Computed values

Q: What does r²SCAN give for Cd-doped GaAs (F-43m, 6.9×10²⁰ cm⁻³, 3.12% of Ga sites substituted) (periodically doped with neutral impurities, r2SCAN cell parameters from before doping, excluding SOC) (remark: the same calculation in HSE06 missed its lab check)?
A: The doping-induced increase in optical bandgap is 0.349 eV, the m*h,opt is 0.418 m_e and the intraband plasma frequency is 1.50 eV.